Simulation summary

crystal, space group, case, functional, remark, result
"4H-SiC(0001):OH, one OH group per outermost Si", -, "reaction O-H* + TiCl4 → O-TiCl3* + HCl (first ligand exchange), 0.98 nm² cell", r2SCAN+rVV10, not checked against measurements; on the hexagonally stacked one of this polytype's two terraces, "adsorption energy before reaction (negative if bound) -0.42 eV; reaction energy (from the separated reactants to the separated products) -0.26 eV; reaction energy (from the separated reactants to the separated products, at the best site found) -0.49 eV; reaction energy (from the separated reactants to the adsorbed products, before desorption) -0.62 eV; desorption energy of the gaseous product 0.36 eV"
"silicon (001) (clean, 2x1 reconstruction)", -, "band of the bend of SiH bonded to three Si (2 modes per cell) at the reacting site after the step SnH4(g) → SnH3* + H* (at neighbouring atoms of two dimers in one row (bare Si and bare Ge)), 2.4 nm² cell", r2SCAN+rVV10, not checked against measurements; the product may have lower forms, "infrared intensity (per cell, field normal to the surface) 0.2 km/mol"
"transfer of one hydrogen atom from CH3CH(CH3)OH* to the surface, leaving CH3CH(CH2)OH*, on Ir(111) initially covered with 1.9 EtCp groups/nm²", -, 1.61 nm² cell, r2SCAN+rVV10//rev-vdW-DF2, the same calculation in rev-vdW-DF2 missed its lab check on clean surfaces' barriers; it binds differently on the clean surface; the clean surface's cell may differ in width, "energy of the transition state less that on the clean surface, both relative to the gas 0.42 eV"
(01-11)-oriented trigonal SiO2 surface, No. 152, "α-quartz structure, 16.7 Å slab, relaxed in the 1×1 cell, cut between atomic planes 0.94 Å apart, with O outermost on both sides", r2SCAN, "the slab may have begun to change phase, so it may depend on the thickness; the clean faces are a reconstruction, which may need heat to form; may depend on the slab's thickness; the indices depend on the axes' setting, which may be turned 180° about c from the usual one; may be a surface state", depth of the highest filled level below the vacuum level 8.35 eV
polar orthorhombic HfO2, No. 29, "Sr_Hf–H_i center, charge 0, spin 1/2, about C1 symmetry, nucleus: Hf with 7 O at 2.02 to 2.24 Å, 3.1 Å from the atom with the most spin", HSE06, this charge is never the stable one; the electron may be partly the host's own; the isotropic part lacks core polarization, isotropic ¹⁷⁷Hf hyperfine coupling a -6.37 MHz; axial ¹⁷⁷Hf hyperfine coupling b (A∥ = a + 2b) -0.26 MHz
monoclinic InGaZnO4, No. 10, "Hf_In–O_i center, with its cations ordered, on the In site with 6 O neighbours at a mean 2.19 Å, net spin 1 μB at charge +2 and 0 μB at charge +1", r2SCAN, one charge would lose its carrier to a band, mass-weighted displacement ΔQ between the charge states (+2/+1) 2.95 amu^½ Å; largest displacement of an atom between the charge states (+2/+1) 0.16 Å
hydrolytic cleavage of the Si–O bond in aqueous Si(OH)3-OH, -, "1 further explicit water, in pure water, associative path", DLPNO-CCSD(T)/CBS//B3LYP-D4 plus ωB97M-V/SMD solvation, this method missed its lab check, "Gibbs energy of the reactant complex relative to the separated reactants (25 °C) 13.5 kJ/mol; Gibbs energy of the first transition state relative to the separated reactants (Si-O forms, 25 °C) 69.1 kJ/mol; Gibbs energy of the intermediate relative to the separated reactants (adduct, 25 °C) 64.6 kJ/mol; Gibbs energy of the second transition state relative to the separated reactants (Si-O breaks and 2 H transfers, 25 °C) 115.0 kJ/mol; Gibbs energy of the product complex relative to the separated reactants (25 °C) 13.7 kJ/mol"
w-AlN, -, "O_N, net spin 1 μB at charge 0 and 0 μB at charge -1", HISS, one charge is never the lowest (negative U); one vibration describes it poorly; such values missed their lab check, "Huang Rhys factor (charge 0, from the geometry of charge -1) 39; effective phonon energy (charge 0, along the 0/-1 configuration coordinate) 38 meV; Huang Rhys factor (charge -1, from the geometry of charge 0) 35; effective phonon energy (charge -1, along the 0/-1 configuration coordinate) 40 meV; emission width at 0 K (hole capture at charge -1) 0.57 eV"
polar Pca2₁ HfO2 with cation-site fractions of 9.38% La and 9.38% V, -, "stress-free, one quasi-random Hf26La3V3O64 cell, uniform polarization reversal with oxygen crossing the cation planes, through Pbcm", PBEsol, the same calculation in r2SCAN+rVV10 missed its lab check; the polar phase is strongly distorted; real films switch at far lower fields, intrinsic coercive field from the path's steepest slope (forward) 22.9 MV/cm; intrinsic coercive field from the path's steepest slope (backward) 14.3 MV/cm
"fluorinated wz-ZnO(10-10), 11.9 F nm⁻²", -, "ligand transfer F* + SiF2Cl2 → Cl* + SiF3Cl, which hands Cl to a top Zn atom (originally bonded to 4 F and 1 O), 1.34 nm² cell", rev-vdW-DF2//r2SCAN+rVV10, "not checked against measurements; the surface is metastable, as it has a lower form", "adsorption energy before reaction (negative if bound) -0.32 eV; reaction energy (from the separated reactants to the separated products) -1.03 eV; reaction energy (from the separated reactants to the adsorbed products, before desorption) -1.30 eV; desorption energy of the gaseous product 0.27 eV"
zinc-blende SiGe, -, "Au_Si, an ordered alloy, charge 0, spin 1/2, about Cs symmetry, nucleus: Au with 4 Ge at 2.43 to 2.51 Å, part of the defect, 2.5 Å from the atom with the most spin", HSE06, not the lowest state that a search found; the ground state is unsure; sensitive to the k-mesh, net spin on the atom (in its Voronoi cell) 0.165 electrons; net s spin on the atom (in its PAW sphere) -0.003 electrons; net p spin on the atom (in its PAW sphere) 0.067 electrons; net d spin on the atom (in its PAW sphere) 0.043 electrons
B in place of one Al atom 2.9 Å below the Al-terminated NiAl(100) surface, -, -, RPBE on rescaled rev-vdW-DF2 geometries, the same calculation in rev-vdW-DF2 missed its lab check on pure metals; the clean slab may be magnetic, "substitution energy (B taken from gaseous BH3 minus 3/2 H2, Al returned to solid Al) 1.16 eV"